Calculated properties

Ge2Sn4SiC in Amm2, #38 (uniaxially strained by +1.6% along [100]) was studied in r²SCAN+D3(BJ)-ATM, where its density of electronic states g(E) within roughly 0.2 eV on either side of the Fermi level equals 0.163 states/eV per atom, its total energy per atom referenced to zero strain equals 1.537 meV atom⁻¹ and its uniaxial stress σ (positive in tension) equals 1.277 GPa. B3PAsSb in Imm2, #44 (at 3 gigapascals) was studied in DFT (r2SCAN), where its unit cell dimension a equals 3.402 angstrom, its b lattice parameter equals 3.406 angstrom, its length of lattice vector c equals 14.56 angstrom, its crystallographic density D_x equals 5.122 g/cm^3, its average nearest-neighbour interatomic distance equals 2.055 angstrom and its smallest first-neighbour distance of phosphorus equals 2.002 angstrom. Within hybrid DFT (HSE06), Zn3Cd3S4Te2 in P3m1, #156 is found to have an average electron effective mass of 0.16 mₑ. Within PET-OMat-S (machine-learned potential), In3Ga2Sb5 in R3m is found to have a C44 of 17.44 GPa, a polycrystalline Poisson's ratio ν (Hill average) of 0.279, an empirical Vickers hardness estimate of 2.962 GPa, a speed of sound (longitudinal, polycrystalline) of 3.463 km s⁻¹, a shear sound speed (polycrystalline) of 1.916 km s⁻¹ and a Debye temperature (elastic) of 196.3 K. Ti3PdAg2 in P4/mmm was studied in PET-OMat-S (machine-learned potential), where its ΔE_f equals -0.12 eV/atom. tetragonal TiPbO3 in P4mm, #99 ((110) biaxial strain, ε = +3%) was studied in DFT (r2SCAN), where its calculated E_g equals 2.13 eV. Within DFT-PBEsol, GaHgS2 in I4/mcm, #140 is found to have a bulk modulus B_0 of 42 GPa. Within HISS, RbBrF2 in P63/mmc (-1% biaxial strain in the (0001) plane) is found to have a calculated E_g (direct) of 5.468 eV, a total energy per atom referenced to zero strain of 0.311 meV atom⁻¹ and a direction-averaged in-plane stress σ_ip (positive for tension) of -0.186 GPa. Within SevenNet-0 (machine-learned potential), Ga2Al3ZnCa3 in P-62m, #189 (remark: without LO-TO splitting) is found to have an ω_max(Γ) of 253 1/cm. Within rMS-RPBEl, K2Ca2PAs in P4mm (remark: doubtful) is found to have an orientationally averaged effective hole mass (harmonic average) of 3.042 mₑ. Within hybrid DFT (HSE06), Mn2NiSr in R3m, #160 (remark: not the ground state) is found to have a ΔE_f of 0.08 eV/atom. Within r²SCAN+D3(BJ), TaLiF6 in C2/m, #12 (remark: doubtful) is found to have an orientationally averaged effective hole mass (harmonic average) of 3.873 mₑ. Al2BaSiSe6 in P1, #1 was studied in DFT (r2SCAN), where its low-frequency dielectric constant equals 12.7. AlNiRuSc in F-43m, #216 was studied in BLYP, where its lowest zone-centre optic mode frequency (negative when imaginary) equals 166.6 1/cm. Mo4TaNb in Cmmm, #65 (under +3% shear between [100] and [001]) was studied in PET-OMat-S (machine-learned potential), where its lowest zone-centre optic mode frequency (negative when imaginary) equals 152.6 1/cm. BN in Fmm2 (+1% biaxial strain in the (010) plane) was studied in DD-PBE0, where its calculated E_g equals 5.20 eV. As measured, unstrained BN (phase not stated) has a band gap of 6.4 eV (300 K, indirect). NbTaLa2Se8 in C2, #5 (keeping the Lu2TaNbSe8 lattice) was studied in PET-OMAD-S (machine-learned potential) (remark: without LO-TO splitting), where its ω_max(Γ) equals 275 1/cm. KNaLiVTe4 in I-4 was studied in r²SCAN+SOC, where its ΔE_f equals -0.77 eV/atom. Within DFT (LDA), GaAlPBi in Pmm2 is found to have a mean atomic volume of 24.9 A^3/atom. Within hybrid DFT (HSE06), HgCd2SeTe2 in Cm, #8 (under +1.12% shear between [001] and [010]) is found to have a lowest zone-centre optic mode frequency (negative when imaginary) of 30.07 1/cm. Within DFT (r2SCAN), Nb2AsP in Pc, #7 is found to have a crystallographic density D_x of 7.233 g/cm^3, an average nearest-neighbour interatomic distance of 2.565 angstrom, a unit cell dimension a of 4.808 angstrom, a b lattice parameter of 4.807 angstrom, a length of lattice vector c of 6.274 angstrom and a conventional unit-cell parameter β of 112.5 °. Within hybrid DFT (HSE06), GaTa4SiN2 in P-6m2, #187 (remark: doubtful: it includes the strain energy of another functional's geometry) is found to have a ΔE_f of -0.65 eV/atom. Pb4S2SeTe in P4mm, #99 (uniaxially strained by +4.5% along [100]) was studied in hybrid DFT (HSE06), where its length of lattice vector c equals 12.47 angstrom, its crystallographic density D_x equals 7.532 g/cm^3, its average nearest-neighbour interatomic distance equals 2.903 angstrom, its smallest first-neighbour distance of sulfur equals 2.791 angstrom, its longest S bond length in the first coordination shell equals 3.142 angstrom and its average lateral strain equals -1.478 %. GaNaAs in C2/m, #12 (under +1.12% shear between [001] and [010]) was studied in DFT-PBEsol, where its total energy per atom referenced to zero strain equals 0.097 meV atom⁻¹ and its shear stress τ equals 0.128 GPa.